DFT results

HfSi5N8 (I-4, no. 82) was studied in PBEsol, where its formation enthalpy equals -1.15 eV per atom.